Computed values

Crystal & Symmetry & Case & Theory & Remark & Result \\
\hline
Zr$_5$O$_2$ & C2/c & - & isotropic Eliashberg theory in r2SCAN & - & superconducting transition temperature from isotropic Eliashberg theory 0.0 K \\
TaNaN$_2$ & I$\bar{4}$2d & - & DFT-r2SCAN & - & formation energy per atom -1.1 eV per atom \\
GaZrHf$_2$N & Cmcm & - & Ziman's formula (on r2SCAN's electron-phonon coupling, with PBEsol's spin-orbit correction) & - & phonon-limited TCR at 300 K (r2SCAN, including any SOC correction) 0.377 % per K \\
Fe$_4$Li$_8$O$_{11}$ & P1 & - & r2SCAN+U+rVV10 & - & maximum longitudinal piezoelectric strain coefficient 4.56 pC/N; maximum longitudinal piezoelectric stress coefficient 0.46 C/m²; max. clamped-film piezoelectric constant e31,f 0.44 C/m²; d$_h$ 2.3 pC/N; largest shear component of the piezoelectric tensor d$_{ij}$ 7.3 pC/N \\
CrCuTe$_2$ & R3m & - & DFT-HSE06 & - & κ-weighted median phonon MFP (HSE06, BTE, 300 K) 51.1 nm; 4ph share of the total scattering rate of heat-carrying phonons at 300 K (HSE06 phonon BTE) 9.1 % \\
yttrium hafnate pyrochlore & - & - & PBE0 & - & formation energy per atom -3.7 eV per atom \\
cubic Laves phase Mg$_2$La & - & (311) facet & DFT-r2SCAN & - & work function φ 3.3 eV \\
Ga$_4$GeSb$_2$Te & I$\bar{4}$2m & temperature: 600, carriers: electrons, doping: 19 & DFT-r2SCAN & - & relative contribution of polar optical phonons to electron scattering in the pure crystal at 600 K 80 %; intrinsic electron–polar-phonon scattering rate at 600 K 11.7 per ps; conduction-band deformation potential 6.5 eV; high-frequency dielectric constant used as input to AMSET 14.8; static relative permittivity supplied to AMSET 16.8 \\
Ti$_5$Sc$_3$N$_8$ & R$\bar{3}$m & spin-orbit: if heavy & phonons alone in r2SCAN, at 300 K & - & phonon-limited electrical resistivity at 300 K 23.23 μΩ-cm; electron MFP at 300 K (r²SCAN, incl. SOC correction if any) 4.6 nm \\
AlBi12O20 & I23 & - & DFT-r2SCAN & - & formation energy per atom -1.4 eV per atom \\
PdNa$_2$C$_2$ & P$\bar{3}$m1 & - & DFT-r2SCAN & - & shear modulus μ 21 GPa; Young's modulus 56 GPa \\
RhHfY & P4/nmm & - & r2SCAN+rVV10 & - & magnetic moment 0.0 μB/atom \\
AgCo$_4$Sc$_5$ & P4/mmm & - & r2SCAN, Reuss's bound at 300 K & - & bulk modulus (Reuss bound) at 300 K calculated with r²SCAN 90.5 GPa \\
LiHgI3 & Cmc21 & (190) surface & r2SCAN+rVV10 & perhaps lowered by a distortion & surface energy σ 0.2 J/m^2 \\
In3GaN4 & Cm & - & DFT-r2SCAN & - & theoretical lowest direct bandgap 0.33 eV \\
Rb$_6$Si$_{10}$O$_{23}$ & Amm2 & - & at 0 K, r2SCAN & - & largest linear electro-optic coefficient at constant strain 1.65 pm/V; maximum ratio of clamped n³r to the dielectric constant in the field direction 0.95 pm/V; maximum clamped electro-optic figure of merit n³r 6.03 pm/V \\